Simulation summary

MgScMoO4 in Imma
functional: r2SCAN+U
isochoric specific heat at 298 K: 0.574 J/(g K)

2H-lead diiodide in P-3m1, trigonal
functional: r2SCAN+rVV10
isochoric specific heat at 298 K: 0.161 J/(g K)

tetragonal EuClF (europium(II) chloride fluoride) in P4/nmm, tetragonal
functional: r²SCAN
isochoric specific heat at 298 K: 0.339 J/(g K)

monoclinic Tl2BeBr4 in P21/m, monoclinic
functional: r2SCAN+rVV10
isochoric specific heat at 298 K: 0.222 J/(g K)

alpha-Y2TiO5
functional: r²SCAN
isochoric specific heat at 298 K: 0.501 J/(g K)

monoclinic NaAl(AsO4)F in C2/c, monoclinic
functional: r²SCAN
isochoric specific heat at 298 K: 0.688 J/(g K)

orthorhombic Ag2HgSI2 in Cmc21, orthorhombic
functional: r2SCAN+rVV10
isochoric specific heat at 298 K: 0.206 J/(g K)

trigonal MgZnSe2 in P3m1, trigonal
functional: r2SCAN+rVV10
isochoric specific heat at 298 K: 0.375 J/(g K)

verneite (Na2Ca3Al2F14)
functional: r²SCAN
isochoric specific heat at 298 K: 0.887 J/(g K)

orthorhombic CuCoF7 in Imma, orthorhombic
functional: r2SCAN+U
isochoric specific heat at 298 K: 0.711 J/(g K)

monoclinic Sr4GeN4 in C2/c, monoclinic
functional: r²SCAN
isochoric specific heat at 298 K: 0.397 J/(g K)

orthorhombic Cs3PO4 (tricesium phosphate) in Pnma, orthorhombic
functional: r²SCAN
isochoric specific heat at 298 K: 0.316 J/(g K)

orthorhombic SrSnSe3 in Pnma, orthorhombic
functional: r2SCAN+rVV10
isochoric specific heat at 298 K: 0.272 J/(g K)

CaVP2O7 in P-1
functional: r2SCAN+U
isochoric specific heat at 298 K: 0.678 J/(g K)

Zr2O(AsO4)2 in C2/m
functional: r²SCAN
isochoric specific heat at 298 K: 0.493 J/(g K)

monoclinic KOH·H2O in P21/c, monoclinic
functional: r²SCAN
isochoric specific heat at 298 K: 1.08 J/(g K)

Ca2GeO4 in Fddd
functional: r²SCAN
isochoric specific heat at 298 K: 0.622 J/(g K)

monoclinic LiNb3O8 (lithium triniobate) in C2/c, monoclinic
functional: r²SCAN
isochoric specific heat at 298 K: 0.543 J/(g K)

orthorhombic K2S3O6 (dipotassium trithionate) in Pnma, orthorhombic
functional: r²SCAN
isochoric specific heat at 298 K: 0.729 J/(g K)

painite (CaAl9ZrO15(BO3))
functional: r²SCAN
isochoric specific heat at 298 K: 0.715 J/(g K)

perovskite thulium cobaltite
functional: r2SCAN+U
isochoric specific heat at 298 K: 0.333 J/(g K)

orthorhombic Mg2PdO4 in Cmmm, orthorhombic
functional: r²SCAN
isochoric specific heat at 298 K: 0.581 J/(g K)

tetragonal Li2CN2 (dilithium cyanamide) in I4/mmm, tetragonal
functional: r²SCAN
isochoric specific heat at 298 K: 1.49 J/(g K)

monoclinic PrY3S6 in P21/m, monoclinic
functional: r²SCAN
isochoric specific heat at 298 K: 0.383 J/(g K)